Relaxed structures from a DFT study of these cases, among others:
- a bilayer of MoSiGeN4 (N-Ge-N-Mo-N-Si-N from the bottom) on MoSiGeN4 (N-Si-N-Mo-N-Ge-N from the bottom) in AbBcBbA BaAcAaB stacking; sites lettered from the bottom, anions in capitals
- a bilayer of MoSiGeN4 (N-Ge-N-Mo-N-Si-N from the bottom) on MoSiGeN4 (N-Si-N-Mo-N-Ge-N from the bottom) in AbBcBbA CbBaBbC stacking; sites lettered from the bottom, anions in capitals
- a bilayer of MoSiGeN4 (N-Ge-N-Mo-N-Si-N from the bottom) on MoSiGeN4 (N-Si-N-Mo-N-Ge-N from the bottom) midway between AbBcBbA BaAcAaB and AbBcBbA CbBaBbC stacking; sites lettered from the bottom, anions in capitals
- a bilayer of MoSiGeN4 (N-Ge-N-Mo-N-Si-N from the bottom) on MoSiGeN4 (N-Si-N-Mo-N-Ge-N from the bottom) in AbBcBbA AcCbCcA stacking; sites lettered from the bottom, anions in capitals
- a bilayer of MoSiGeN4 (N-Ge-N-Mo-N-Si-N from the bottom) on MoSiGeN4 (N-Si-N-Mo-N-Ge-N from the bottom) sliding from AbBcBbA BaAcAaB to AbBcBbA CbBaBbC stacking; sites lettered from the bottom, anions in capitals
- a bilayer of MoSiGeN4 (N-Ge-N-Mo-N-Si-N from the bottom) on MoSiGeN4 (N-Si-N-Mo-N-Ge-N from the bottom) with its upper layer shifted 1/6 of the cell's long diagonal from AbBcBbA AcCbCcA stacking; sites lettered from the bottom, anions in capitals
- a bilayer of MoSiGeN4 (N-Ge-N-Mo-N-Si-N from the bottom) on MoSiGeN4 (N-Si-N-Mo-N-Ge-N from the bottom) with its upper layer shifted 5/12 of the cell's long diagonal from AbBcBbA AcCbCcA stacking; sites lettered from the bottom, anions in capitals
- a bilayer of MoSiGeN4 (N-Ge-N-Mo-N-Si-N from the bottom) on MoSiGeN4 (N-Si-N-Mo-N-Ge-N from the bottom) with its upper layer shifted 7/12 of the cell's long diagonal from AbBcBbA AcCbCcA stacking; sites lettered from the bottom, anions in capitals

They can include metastable forms, forms that only their symmetry keeps from distorting, and reference structures, such as a clean host or a free molecule. Many lattices were held, and may come from another functional.

A free-standing sheet (2 Ge, 2 Mo, 8 N and 2 Si atoms), relaxed in r2SCAN+rVV10:
14
Lattice="2.548 -1.4711 0 2.548 1.4711 0 0 0 32" pbc="T T F"
N 0 0 7.159
Si 1.699 0 7.634
N 1.699 0 9.372
Mo 3.397 0 10.604
N 1.699 0 11.831
Ge 1.699 0 13.682
N 0 0 14.309
N 0 0 17.691
Ge 3.397 0 18.318
N 3.397 0 20.169
Mo 1.699 0 21.396
N 3.397 0 22.628
Si 3.397 0 24.366
N 0 0 24.841

A free-standing sheet (2 Ge, 2 Mo, 8 N and 2 Si atoms), relaxed in r2SCAN+rVV10 with the layers' lateral shift held:
14
Lattice="2.548 -1.4711 0 2.548 1.4711 0 0 0 32" pbc="T T F"
N 0.015 0 7.297
Si 1.714 0 7.772
N 1.707 0 9.51
Mo 3.403 0 10.742
N 1.701 0 11.969
Ge 1.676 0 13.82
N 5.072 0 14.446
N 0.874 0 17.554
Ge 4.27 0 18.18
N 4.244 0 20.031
Mo 2.542 0 21.258
N 4.238 0 22.49
Si 4.232 0 24.228
N 0.834 0 24.703

A free-standing sheet (2 Ge, 2 Mo, 8 N and 2 Si atoms), relaxed in r2SCAN+rVV10:
14
Lattice="2.548 -1.4711 0 2.548 1.4711 0 0 0 32" pbc="T T F"
N 0 0 7.465
Si 1.699 0 7.941
N 1.699 0 9.678
Mo 3.397 0 10.91
N 1.699 0 12.137
Ge 1.699 0 13.988
N 0 0 14.611
N 1.699 0 17.389
Ge 0 0 18.012
N 0 0 19.863
Mo 3.397 0 21.09
N 0 0 22.322
Si 0 0 24.059
N 1.699 0 24.535

A free-standing sheet (2 Ge, 2 Mo, 8 N and 2 Si atoms), relaxed in r2SCAN+rVV10 with the layers' lateral shift held:
14
Lattice="2.548 -1.4711 0 2.548 1.4711 0 0 0 32" pbc="T T F"
N 5.087 0 7.427
Si 1.69 0 7.903
N 1.693 0 9.64
Mo 3.394 0 10.872
N 1.697 0 12.1
Ge 1.713 0 13.95
N 0.015 0 14.575
N 2.109 0 17.425
Ge 0.41 0 18.05
N 0.427 0 19.9
Mo 3.826 0 21.128
N 0.43 0 22.36
Si 0.434 0 24.097
N 2.133 0 24.573

A free-standing sheet (2 Ge, 2 Mo, 8 N and 2 Si atoms), relaxed in r2SCAN+rVV10 with the layers' lateral shift held:
14
Lattice="2.548 -1.4711 0 2.548 1.4711 0 0 0 32" pbc="T T F"
N 5.09 0 7.379
Si 1.693 0 7.855
N 1.695 0 9.592
Mo 3.395 0 10.824
N 1.697 0 12.051
Ge 1.708 0 13.902
N 0.009 0 14.528
N 2.539 0 17.472
Ge 0.84 0 18.098
N 0.851 0 19.949
Mo 4.249 0 21.176
N 0.853 0 22.408
Si 0.855 0 24.145
N 2.554 0 24.621

A free-standing sheet (2 Ge, 2 Mo, 8 N and 2 Si atoms), relaxed in r2SCAN+rVV10 with the layers' lateral shift held:
14
Lattice="2.548 -1.4711 0 2.548 1.4711 0 0 0 32" pbc="T T F"
N 0 0 7.373
Si 1.699 0 7.849
N 1.699 0 9.586
Mo 3.397 0 10.818
N 1.698 0 12.045
Ge 1.699 0 13.896
N 0 0 14.523
N 2.973 0 17.477
Ge 1.273 0 18.104
N 1.274 0 19.955
Mo 4.672 0 21.182
N 1.274 0 22.414
Si 1.274 0 24.151
N 2.973 0 24.627

A free-standing sheet (2 Ge, 2 Mo, 8 N and 2 Si atoms), relaxed in r2SCAN+rVV10:
14
Lattice="2.548 -1.4711 0 2.548 1.4711 0 0 0 32" pbc="T T F"
N 0 0 7.378
Si 1.699 0 7.854
N 1.699 0 9.591
Mo 3.397 0 10.823
N 1.699 0 12.051
Ge 1.699 0 13.901
N 0 0 14.528
N 3.397 0 17.472
Ge 1.699 0 18.099
N 1.699 0 19.949
Mo 0 0 21.177
N 1.699 0 22.409
Si 1.699 0 24.146
N 3.397 0 24.622

A free-standing sheet (2 Ge, 2 Mo, 8 N and 2 Si atoms), relaxed in r2SCAN+rVV10 with the layers' lateral shift held:
14
Lattice="2.548 -1.4711 0 2.548 1.4711 0 0 0 32" pbc="T T F"
N 5.087 0 7.278
Si 1.69 0 7.753
N 1.694 0 9.49
Mo 3.394 0 10.722
N 1.697 0 11.95
Ge 1.711 0 13.8
N 0.014 0 14.427
N 4.233 0 17.573
Ge 2.535 0 18.2
N 2.549 0 20.05
Mo 0.853 0 21.278
N 2.553 0 22.51
Si 2.557 0 24.247
N 4.255 0 24.722

A free-standing sheet (2 Ge, 2 Mo, 8 N and 2 Si atoms), relaxed in rev-vdW-DF2:
14
Lattice="2.5592 -1.4775 0 2.5592 1.4775 0 0 0 32" pbc="T T F"
N 0 0 7.107
Si 1.706 0 7.588
N 1.706 0 9.336
Mo 3.412 0 10.567
N 1.706 0 11.794
Ge 1.706 0 13.659
N 0 0 14.302
N 0 0 17.698
Ge 3.412 0 18.341
N 3.412 0 20.206
Mo 1.706 0 21.433
N 3.412 0 22.664
Si 3.412 0 24.412
N 0 0 24.893

A free-standing sheet (2 Ge, 2 Mo, 8 N and 2 Si atoms), relaxed in rev-vdW-DF2 with the layers' lateral shift held:
14
Lattice="2.5592 -1.4775 0 2.5592 1.4775 0 0 0 32" pbc="T T F"
N 0.013 0 7.235
Si 1.719 0 7.716
N 1.713 0 9.464
Mo 3.417 0 10.695
N 1.709 0 11.922
Ge 1.687 0 13.786
N 5.098 0 14.429
N 0.873 0 17.571
Ge 4.284 0 18.214
N 4.263 0 20.078
Mo 2.554 0 21.305
N 4.258 0 22.536
Si 4.253 0 24.284
N 0.84 0 24.765

A free-standing sheet (2 Ge, 2 Mo, 8 N and 2 Si atoms), relaxed in rev-vdW-DF2:
14
Lattice="2.5592 -1.4775 0 2.5592 1.4775 0 0 0 32" pbc="T T F"
N 0 0 7.395
Si 1.706 0 7.877
N 1.706 0 9.625
Mo 3.412 0 10.856
N 1.706 0 12.083
Ge 1.706 0 13.947
N 0 0 14.587
N 1.706 0 17.413
Ge 0 0 18.053
N 0 0 19.917
Mo 3.412 0 21.144
N 0 0 22.375
Si 0 0 24.123
N 1.706 0 24.605

A free-standing sheet (2 Ge, 2 Mo, 8 N and 2 Si atoms), relaxed in rev-vdW-DF2 with the layers' lateral shift held:
14
Lattice="2.5592 -1.4775 0 2.5592 1.4775 0 0 0 32" pbc="T T F"
N 5.109 0 7.363
Si 1.697 0 7.844
N 1.701 0 9.592
Mo 3.409 0 10.823
N 1.704 0 12.05
Ge 1.72 0 13.914
N 0.014 0 14.555
N 2.119 0 17.445
Ge 0.413 0 18.086
N 0.428 0 19.95
Mo 3.842 0 21.177
N 0.431 0 22.408
Si 0.435 0 24.156
N 2.141 0 24.637

A free-standing sheet (2 Ge, 2 Mo, 8 N and 2 Si atoms), relaxed in rev-vdW-DF2 with the layers' lateral shift held:
14
Lattice="2.5592 -1.4775 0 2.5592 1.4775 0 0 0 32" pbc="T T F"
N 5.113 0 7.312
Si 1.701 0 7.793
N 1.703 0 9.541
Mo 3.41 0 10.772
N 1.705 0 11.999
Ge 1.715 0 13.863
N 0.009 0 14.506
N 2.55 0 17.494
Ge 0.844 0 18.137
N 0.854 0 20.001
Mo 4.268 0 21.228
N 0.856 0 22.459
Si 0.859 0 24.207
N 2.565 0 24.688

A free-standing sheet (2 Ge, 2 Mo, 8 N and 2 Si atoms), relaxed in rev-vdW-DF2 with the layers' lateral shift held:
14
Lattice="2.5592 -1.4775 0 2.5592 1.4775 0 0 0 32" pbc="T T F"
N 0 0 7.299
Si 1.706 0 7.781
N 1.706 0 9.529
Mo 3.412 0 10.76
N 1.706 0 11.986
Ge 1.707 0 13.851
N 0 0 14.494
N 2.985 0 17.506
Ge 1.279 0 18.149
N 1.28 0 20.014
Mo 4.692 0 21.24
N 1.28 0 22.471
Si 1.28 0 24.219
N 2.986 0 24.701

A free-standing sheet (2 Ge, 2 Mo, 8 N and 2 Si atoms), relaxed in rev-vdW-DF2:
14
Lattice="2.5592 -1.4775 0 2.5592 1.4775 0 0 0 32" pbc="T T F"
N 0 0 7.312
Si 1.706 0 7.793
N 1.706 0 9.541
Mo 3.412 0 10.772
N 1.706 0 11.999
Ge 1.706 0 13.863
N 0 0 14.507
N 3.412 0 17.493
Ge 1.706 0 18.137
N 1.706 0 20.001
Mo 0 0 21.228
N 1.706 0 22.459
Si 1.706 0 24.207
N 3.412 0 24.688

A free-standing sheet (2 Ge, 2 Mo, 8 N and 2 Si atoms), relaxed in rev-vdW-DF2 with the layers' lateral shift held:
14
Lattice="2.5592 -1.4775 0 2.5592 1.4775 0 0 0 32" pbc="T T F"
N 5.111 0 7.207
Si 1.699 0 7.688
N 1.702 0 9.436
Mo 3.41 0 10.667
N 1.705 0 11.894
Ge 1.717 0 13.758
N 0.012 0 14.401
N 4.254 0 17.599
Ge 2.549 0 18.242
N 2.56 0 20.106
Mo 0.856 0 21.333
N 2.563 0 22.564
Si 2.566 0 24.312
N 4.272 0 24.793

A free-standing sheet (2 Ge, 2 Mo, 8 N and 2 Si atoms), relaxed in optB86b-vdW:
14
Lattice="2.5577 -1.4767 0 2.5577 1.4767 0 0 0 32" pbc="T T F"
N 0 0 7.115
Si 1.705 0 7.599
N 1.705 0 9.347
Mo 3.41 0 10.578
N 1.705 0 11.805
Ge 1.705 0 13.669
N 0 0 14.314
N 0 0 17.686
Ge 3.41 0 18.331
N 3.41 0 20.195
Mo 1.705 0 21.422
N 3.41 0 22.653
Si 3.41 0 24.401
N 0 0 24.885

A free-standing sheet (2 Ge, 2 Mo, 8 N and 2 Si atoms), relaxed in optB86b-vdW with the layers' lateral shift held:
14
Lattice="2.5577 -1.4767 0 2.5577 1.4767 0 0 0 32" pbc="T T F"
N 0.013 0 7.24
Si 1.718 0 7.725
N 1.712 0 9.473
Mo 3.416 0 10.704
N 1.708 0 11.931
Ge 1.685 0 13.795
N 5.094 0 14.439
N 0.874 0 17.561
Ge 4.283 0 18.205
N 4.26 0 20.069
Mo 2.552 0 21.296
N 4.256 0 22.527
Si 4.25 0 24.275
N 0.839 0 24.76

A free-standing sheet (2 Ge, 2 Mo, 8 N and 2 Si atoms), relaxed in optB86b-vdW:
14
Lattice="2.5577 -1.4767 0 2.5577 1.4767 0 0 0 32" pbc="T T F"
N 0 0 7.4
Si 1.705 0 7.884
N 1.705 0 9.633
Mo 3.41 0 10.864
N 1.705 0 12.091
Ge 1.705 0 13.954
N 0 0 14.595
N 1.705 0 17.405
Ge 0 0 18.046
N 0 0 19.909
Mo 3.41 0 21.136
N 0 0 22.367
Si 0 0 24.116
N 1.705 0 24.6

A free-standing sheet (2 Ge, 2 Mo, 8 N and 2 Si atoms), relaxed in optB86b-vdW with the layers' lateral shift held:
14
Lattice="2.5577 -1.4767 0 2.5577 1.4767 0 0 0 32" pbc="T T F"
N 5.106 0 7.367
Si 1.696 0 7.851
N 1.7 0 9.6
Mo 3.407 0 10.831
N 1.703 0 12.058
Ge 1.72 0 13.921
N 0.015 0 14.564
N 2.117 0 17.436
Ge 0.412 0 18.079
N 0.428 0 19.942
Mo 3.84 0 21.169
N 0.431 0 22.4
Si 0.435 0 24.149
N 2.141 0 24.633

A free-standing sheet (2 Ge, 2 Mo, 8 N and 2 Si atoms), relaxed in optB86b-vdW with the layers' lateral shift held:
14
Lattice="2.5577 -1.4767 0 2.5577 1.4767 0 0 0 32" pbc="T T F"
N 5.11 0 7.319
Si 1.699 0 7.803
N 1.702 0 9.551
Mo 3.408 0 10.782
N 1.704 0 12.009
Ge 1.714 0 13.872
N 0.009 0 14.517
N 2.549 0 17.483
Ge 0.843 0 18.128
N 0.854 0 19.991
Mo 4.265 0 21.218
N 0.856 0 22.449
Si 0.858 0 24.197
N 2.563 0 24.681

A free-standing sheet (2 Ge, 2 Mo, 8 N and 2 Si atoms), relaxed in optB86b-vdW with the layers' lateral shift held:
14
Lattice="2.5577 -1.4767 0 2.5577 1.4767 0 0 0 32" pbc="T T F"
N 0 0 7.307
Si 1.705 0 7.791
N 1.705 0 9.539
Mo 3.41 0 10.771
N 1.705 0 11.998
Ge 1.706 0 13.861
N 0 0 14.506
N 2.984 0 17.494
Ge 1.278 0 18.139
N 1.279 0 20.002
Mo 4.689 0 21.229
N 1.279 0 22.461
Si 1.279 0 24.209
N 2.984 0 24.693

A free-standing sheet (2 Ge, 2 Mo, 8 N and 2 Si atoms), relaxed in optB86b-vdW:
14
Lattice="2.5577 -1.4767 0 2.5577 1.4767 0 0 0 32" pbc="T T F"
N 0 0 7.319
Si 1.705 0 7.803
N 1.705 0 9.551
Mo 3.41 0 10.783
N 1.705 0 12.01
Ge 1.705 0 13.873
N 0 0 14.518
N 3.41 0 17.482
Ge 1.705 0 18.127
N 1.705 0 19.99
Mo 0 0 21.217
N 1.705 0 22.449
Si 1.705 0 24.197
N 3.41 0 24.681

A free-standing sheet (2 Ge, 2 Mo, 8 N and 2 Si atoms), relaxed in optB86b-vdW with the layers' lateral shift held:
14
Lattice="2.5577 -1.4767 0 2.5577 1.4767 0 0 0 32" pbc="T T F"
N 5.107 0 7.215
Si 1.697 0 7.699
N 1.701 0 9.447
Mo 3.407 0 10.679
N 1.704 0 11.906
Ge 1.717 0 13.769
N 0.013 0 14.414
N 4.25 0 17.586
Ge 2.546 0 18.231
N 2.559 0 20.094
Mo 0.856 0 21.321
N 2.562 0 22.553
Si 2.566 0 24.301
N 4.271 0 24.785

A free-standing sheet (2 Ge, 2 Mo, 8 N and 2 Si atoms), relaxed in LDA:
14
Lattice="2.5351 -1.4637 0 2.5351 1.4637 0 0 0 32" pbc="T T F"
N 0 0 7.131
Si 1.69 0 7.606
N 1.69 0 9.341
Mo 3.38 0 10.557
N 1.69 0 11.77
Ge 1.69 0 13.615
N 0 0 14.242
N 0 0 17.758
Ge 3.38 0 18.385
N 3.38 0 20.23
Mo 1.69 0 21.443
N 3.38 0 22.659
Si 3.38 0 24.394
N 0 0 24.869

A free-standing sheet (2 Ge, 2 Mo, 8 N and 2 Si atoms), relaxed in LDA with the layers' lateral shift held:
14
Lattice="2.5351 -1.4637 0 2.5351 1.4637 0 0 0 32" pbc="T T F"
N 0.01 0 7.301
Si 1.7 0 7.775
N 1.695 0 9.511
Mo 3.384 0 10.726
N 1.692 0 11.939
Ge 1.675 0 13.785
N 5.054 0 14.41
N 0.861 0 17.59
Ge 4.24 0 18.215
N 4.223 0 20.061
Mo 2.531 0 21.274
N 4.22 0 22.489
Si 4.215 0 24.225
N 0.835 0 24.699

A free-standing sheet (2 Ge, 2 Mo, 8 N and 2 Si atoms), relaxed in LDA:
14
Lattice="2.5351 -1.4637 0 2.5351 1.4637 0 0 0 32" pbc="T T F"
N 0 0 7.512
Si 1.69 0 7.987
N 1.69 0 9.722
Mo 3.38 0 10.938
N 1.69 0 12.151
Ge 1.69 0 13.996
N 0 0 14.619
N 1.69 0 17.381
Ge 0 0 18.004
N 0 0 19.849
Mo 3.38 0 21.062
N 0 0 22.278
Si 0 0 24.013
N 1.69 0 24.488

A free-standing sheet (2 Ge, 2 Mo, 8 N and 2 Si atoms), relaxed in LDA with the layers' lateral shift held:
14
Lattice="2.5351 -1.4637 0 2.5351 1.4637 0 0 0 32" pbc="T T F"
N 5.061 0 7.469
Si 1.681 0 7.944
N 1.685 0 9.679
Mo 3.376 0 10.895
N 1.688 0 12.108
Ge 1.705 0 13.953
N 0.015 0 14.577
N 2.097 0 17.423
Ge 0.408 0 18.047
N 0.425 0 19.892
Mo 3.807 0 21.105
N 0.428 0 22.321
Si 0.432 0 24.056
N 2.122 0 24.531

A free-standing sheet (2 Ge, 2 Mo, 8 N and 2 Si atoms), relaxed in LDA with the layers' lateral shift held:
14
Lattice="2.5351 -1.4637 0 2.5351 1.4637 0 0 0 32" pbc="T T F"
N 5.064 0 7.397
Si 1.684 0 7.872
N 1.687 0 9.607
Mo 3.378 0 10.823
N 1.689 0 12.036
Ge 1.7 0 13.881
N 0.01 0 14.506
N 2.526 0 17.494
Ge 0.835 0 18.119
N 0.846 0 19.964
Mo 4.228 0 21.177
N 0.848 0 22.393
Si 0.851 0 24.128
N 2.541 0 24.603

A free-standing sheet (2 Ge, 2 Mo, 8 N and 2 Si atoms), relaxed in LDA with the layers' lateral shift held:
14
Lattice="2.5351 -1.4637 0 2.5351 1.4637 0 0 0 32" pbc="T T F"
N 5.069 0 7.379
Si 1.689 0 7.853
N 1.689 0 9.589
Mo 3.38 0 10.804
N 1.69 0 12.017
Ge 1.692 0 13.862
N 0.001 0 14.489
N 2.956 0 17.511
Ge 1.266 0 18.138
N 1.268 0 19.983
Mo 4.648 0 21.196
N 1.268 0 22.411
Si 1.268 0 24.147
N 2.959 0 24.621

A free-standing sheet (2 Ge, 2 Mo, 8 N and 2 Si atoms), relaxed in LDA:
14
Lattice="2.5351 -1.4637 0 2.5351 1.4637 0 0 0 32" pbc="T T F"
N 0 0 7.385
Si 1.69 0 7.86
N 1.69 0 9.595
Mo 3.38 0 10.811
N 1.69 0 12.024
Ge 1.69 0 13.869
N 0 0 14.495
N 3.38 0 17.505
Ge 1.69 0 18.131
N 1.69 0 19.976
Mo 0 0 21.189
N 1.69 0 22.405
Si 1.69 0 24.14
N 3.38 0 24.615

A free-standing sheet (2 Ge, 2 Mo, 8 N and 2 Si atoms), relaxed in LDA with the layers' lateral shift held:
14
Lattice="2.5351 -1.4637 0 2.5351 1.4637 0 0 0 32" pbc="T T F"
N 5.066 0 7.258
Si 1.685 0 7.733
N 1.688 0 9.468
Mo 3.378 0 10.684
N 1.689 0 11.897
Ge 1.697 0 13.742
N 0.008 0 14.368
N 4.218 0 17.632
Ge 2.528 0 18.258
N 2.536 0 20.103
Mo 0.847 0 21.316
N 2.538 0 22.532
Si 2.54 0 24.267
N 4.23 0 24.742

A free-standing sheet (2 Ge, 2 Mo, 8 N and 2 Si atoms), relaxed in r2SCAN+rVV10 with the layers' lateral shift held:
14
Lattice="2.548 -1.4711 0 2.548 1.4711 0 0 0 32" pbc="T T F"
N 2.543 1.459 7.34
Si 1.693 -0.012 7.816
N 1.695 -0.007 9.553
Mo 3.395 -0.005 10.785
N 1.697 -0.002 12.013
Ge 1.708 0.018 13.863
N 2.557 -1.452 14.49
N 2.539 0.349 17.51
Ge 0.84 0.35 18.137
N 0.851 0.37 19.987
Mo 4.249 0.372 21.215
N 0.853 0.375 22.447
Si 0.855 0.379 24.184
N 2.553 0.379 24.66
